According to LC-ωPBE-D3(BJ)/SMD//B3LYP-D4, Ge–H bond scission by OH⁻(aq) in the GeH(GeH3)2-H cluster model of germanium (2 additional explicit waters, etchant concentration 1 mol/L, direct mechanism with no adduct formation, alternative to the lowest-energy path located) (remark: this method missed its lab check; ωB97M-V's barriers for Ge and SiGe are far above those from measured etch rates) has a Gibbs free energy of activation ΔG‡ at 25 °C for the greatest climb from the reactants or any previously reached minimum of 127.4 kJ/mol.

At the transition-state theory on ωB97M-V//PBE0-D3(BJ) level, the gas-phase reaction Zr(nPr)Cl3 → ZrHCl3 + propene (remark: not checked against measurements; the saddle lies below the separated products) shows a log10[k∞(200 °C)/s⁻¹] of 0.8, a log10[k∞(300 °C)/s⁻¹] of 2.9 and a log10[k∞(400 °C)/s⁻¹] of 4.4.

At the CCSD(T)//ωB97X-D3(BJ) level, gaseous NiBr (name: nickel monobromide) (remark: not checked against measurements; a ground state's spin is unsure; not a one-electron transition, so may not be a spectrum's first strong band) shows a vertical detachment energy of the anion of 1.53 eV.

According to PBEsol ΔSCF on r2SCAN+rVV10 geometries, an N atom (in C4H12N2Si; bonded to 2 C and Si; accepting an H bond from O) of the adsorbed product of the step O-SiH(NMe2)2* + H → O-Si(NMe2)2* + H2 (earlier: SiH(NMe2)3 binds at O-H and loses NMe2 as HNMe2) on (101) surface of α-cristobalite SiO2 with a single-silanol density of 4.9 nm⁻² (coverage = 0.61/nm2) (remark: its lab check passed, but had no case like this; the product may have lower forms) has a N 1s core ionization energy (relative to the vacuum level of the surface with no adsorbate, calibrated using one experimental peak) of 404.56 eV.

At the r2SCAN level, tantalum nitride in P-6m2, #187 (WC-type structure, in hydrostatic tension) shows an interatomic distance of the most elongated Ta-N neighbor pair at 0% average linear strain of 2.226 Å, an interatomic distance of the most elongated Ta-N neighbor pair at 0.8% average linear strain of 2.243 Å, an interatomic distance of the most elongated Ta-N neighbor pair at 2% average linear strain of 2.269 Å, an interatomic distance of the most elongated Ta-N neighbor pair at 4% average linear strain of 2.313 Å, an interatomic distance of the most elongated Ta-N neighbor pair at 6% average linear strain of 2.357 Å and an interatomic distance of the most elongated Ta-N neighbor pair at 8% average linear strain of 2.401 Å.

At the HSE06//r2SCAN+rVV10 level, a rearranged form of fluorinated β-Ga2O3(010), with terminal F and bridging F (in-plane supercell area: 1.37 nm2) shows a valence-band maximum (VBM) of the upper half-slab on the absolute vacuum scale of -10.48 eV and a lowest empty level of the top half of the slab, measured from vacuum of -5.82 eV.

According to transition-state theory on r2SCAN+rVV10, the reaction Si-O + HBr → Si-Br + H-O of one molecule with one Si-O bond in organosilicate glass (SiCOH) with CH2 as a quarter of its bridges (modelled as Si32C16O48H32) (at one 1.6 Å bond picked as typical, with the attacked Si bonded to 4 O, and the leaving O to 2 Si at an angle of 158° to the bond) (remark: not checked against measurements; the glass is a bond-switching model; the attacked bond doesn't fully break; no tunnelling or back reaction) has a decadic logarithm of the kinetic prefactor in s⁻¹ with the zero-point vibrational term at 900 °C of 11.9.

According to r2SCAN+rVV10 on rescaled r2SCAN geometries, H migration by the interstitial mechanism in V2N in P-31m (remark: not checked against measurements; reaching this path from the most stable site may cost more) has an activation energy for migration in the (001) plane neglecting zero-point energy of 0.70 eV and a migration energy Em within the (001) plane including r2SCAN ZPE of 0.75 eV.

At the ωB97M-V//ωB97X-D3(BJ) level, the gas-phase dissociation RuH(CO)3⁺ → Ru(CO)3⁺ + H (remark: not checked against measurements) shows a dissociation energy D_0 of 2.74 eV.

According to r2SCAN, the Rh/Rh via interface, fcc (111) on both sides, with 3.6 F atoms/nm² at the interface (stack order bottom → top, close-packed atomic rows parallel, both electrodes aligned) (remark: an idealized interface) has a ⟨q_Bader⟩ of interlayer F of -0.64 e and a min. F-Rh interatomic distance, d_min of 2.07 Å.

According to scalar-relativistic PBE0, an isolated pair of neutral Co and Y atoms (lowest electronic state found, head-on collision, by centre-of-mass energy) (remark: not checked against measurements) has a distance of closest approach r0 at E = 1000 eV of 0.591 Å and a distance of closest approach r0 at E = 3000 eV of 0.411 Å.

According to LDA, rutile TiO2 with 2 Al_Ti and 1 V_O per 16-f.u. cell (lowest arrangement found, (110) film strained 50% of the way to the lattice of IrO2, space group Cm, the ideal rutile cell's axes a ≤ b, single domain at 0 K and fixed strain) (remark: the same calculation in r2SCAN+rVV10 missed its lab check; the rutile cell can't hold a distortion that may lower it; for one orientation of the dopants; the cell is polar, so this may be a frozen ferroelectric's response; r2SCAN+rVV10 missed a lab check of how strain shifts anatase's soft mode; undoped rutile TiO2 comes out much too soft) has a field-induced polarization perpendicular to the film at 1 MV/cm, for the softer field polarity of 5.86 μC/cm2 and an electrostatic energy density stored at 1 MV/cm in the dielectrically softer direction along the film normal of 2.94 J/cm³.

At the harmonic transition-state theory on rev-vdW-DF2 level, the reaction WH2Cp2* → WHCp2* + H* on W(110) (remark: this method missed its lab check on barriers; the barrier may be far too high, as the path may not begin at the reactant's lowest pose; it probably has a faster way to split) shows a base-10 logarithm of the forward reaction rate constant in s⁻¹ at 200 °C of 8.9, a base-10 logarithm of the forward reaction rate constant in s⁻¹ at 300 °C of 9.7, a base-10 logarithm of the forward reaction rate constant in s⁻¹ at 400 °C of 10.3, a 300 °C reverse rate constant per site at unit coverages, log10(k/s⁻¹) of 7.6 and a log10 of the fraction of gas-phase collisions with the surface that lead to reaction at 300 °C of 0.0.

According to RPBE molecular dynamics, one impact of a neutral 25 eV H atom on monolayer MoS2 (incident along the normal, on a line that passes 1.44 Å from S at the top and 1.89 Å from S at the top, slab at 0 K) (remark: not checked against measurements; one trajectory, not a mean) has a kinetic energy of the transmitted H of 24.94 eV and a share of its energy that the transmitted H keeps of 99.7 %.

At the r2SCAN level, an O atom (bonded to 1 In and 2 Ga; 3.77 Å from the defect) at interstitial H (charge +1; as a hydroxyl; nearest metals In at 2.6 Å, In at 2.7 Å, In at 2.8 Å, Ga at 2.8 Å and In at 3.0 Å) in amorphous In-Ga-Zn oxide (In:Ga:Zn = 3:1:1) (remark: not checked against measurements; a learned potential made the glass; without the cell's charged background, about 0.2 eV higher per unit of positive charge; with the core hole its sign may differ) shows an initial-state chemical shift of the O 1s binding energy from its mean in the defect-free film of 0.25 eV and an initial-state oxygen 1s core-electron binding energy minus that of the same atom without the defect of 0.03 eV.

At the rev-vdW-DF2//r2SCAN+rVV10 level, the reaction 1/2 Cl2(g) → Cl(surface) on Ag(100) surface carrying 12.0 adsorbed chlorine atoms per nm², with no termination before adsorption (in-plane supercell area: 1.33 nm2) (remark: r2SCAN+rVV10 missed its lab check; a rebuilt layer, which a real surface needn't reach) shows an average ΔE of reaction over the coverage range from zero to the present coverage of -1.35 eV and a mean energy change of the reaction on going from 9.0 nm⁻² to this coverage of -1.06 eV.